First-principles data

tetragonal Ga2At3 (I4_1/amd), under biaxial strain of +1.5% in the (110) plane, other dimensions fixed | LDA | lowest Γ-point phonon frequency excluding acoustic modes (imaginary reported as negative): -32.91 cm-1